First-principles data

We ran r²SCAN+rVV10 on a freestanding Hf$_{0.5}$Zr$_{0.5}$O$_2$ membrane with (101) faces and 8 cation layers, derived from the polar oIII polymorph (Pca2_1) (P ∥ c, alt. Hf/Zr planes, O swapped for 2 F on both sides, 3× per side per 37 Å²) (remark: not checked against measurements) and found that its separation of cation layers 1 and 2 (layer 1 at the face with positive polarization charge) is 1.724 Å, its separation of cation layers 2 and 3 (layer 1 at the face with positive polarization charge) is 2.105 Å, its separation of cation layers 3 and 4 (layer 1 at the face with positive polarization charge) is 1.739 Å, its separation of cation layers 4 and 5 (layer 1 at the face with positive polarization charge) is 1.834 Å, its separation of cation layers 5 and 6 (layer 1 at the face with positive polarization charge) is 1.890 Å and its separation of cation layers 6 and 7 (layer 1 at the face with positive polarization charge) is 1.872 Å.
When an unsupported 6-cation-layer ZrO$_2$ (001) slab cleaved from the antipolar Pbca phase (indexed with a = 10.1 Å, b = 5.3 Å, c = 5.1 Å, clean slab biaxially strained by -1.5%) is calculated with r²SCAN+rVV10 (remark: not checked against measurements), the cation layer 1–2 spacing (surface layer = 1, avg. of both sides) is 2.539 Å, the cation layer 2–3 spacing (surface layer = 1, avg. of both sides) is 2.573 Å and the cation layer 3–4 spacing (surface layer = 1, avg. of both sides) is 2.568 Å.
We ran r²SCAN+rVV10 on a free-standing (111) film of 8 cation layers cut from monoclinic (P21/c) HfO2 (with 4 H2O taken up on each face per 49 Å² cell) (remark: not checked against measurements) and found that its cation layer 1–2 spacing (surface layer = 1, avg. of both sides) is 2.816 Å, its cation layer 2–3 spacing (surface layer = 1, avg. of both sides) is 2.815 Å, its cation layer 3–4 spacing (surface layer = 1, avg. of both sides) is 2.812 Å and its cation layer 4–5 spacing (surface layer = 1, avg. of both sides) is 2.812 Å.